First-principles data

When a Cl atom (bonded to Hf; 2.3 Å above the adsorbate-free surface's top heavy atom; one of 3 alike) of intact adsorbed HfCl4 on low quartz SiO₂(101̄0) with 7.6 vicinal hydroxyls per nm² (coverage = 0.76/nm2) is calculated with HSE06 ΔSCF on r²SCAN+rVV10 geometries (remark: not checked against measurements), the Cl 2p3/2 BE shift (reference: Cl attached to Hf in HfCl₄ vapor) is -1.18 eV.
We ran HSE06 ΔSCF on r²SCAN+rVV10 geometries on a Cl atom (bonded to S; accepting an H bond from O; one of 2 alike) of intact adsorbed SOCl2 on amorphous HfO2 with 6.7 OH per nm² (coverage 0.84 per nm²) (remark: not checked against measurements; one small patch, and a learned potential made the glass; at best metastable, as a reacted form is lower; less sure, as electrons probably drifted into a level that the hole pulls down) and found that its Cl 2p3/2 BE shift (reference: Cl attached to S in SOCl₂ vapor) is -1.82 eV.
When a Cl atom (bonded to Ti; Cl-Ti 2.24 Å) of intact adsorbed TiCl4 on Al₂O₃ (amorphous, bare surface) (coverage = 0.90/nm2) is calculated with HSE06 ΔSCF on r²SCAN+rVV10 geometries (remark: not checked against measurements; one small patch, and a learned potential made the glass; at best metastable, as a reacted form is lower), the Cl 2p3/2 BE shift (reference: Cl attached to Ti in TiCl₄ vapor) is -1.28 eV.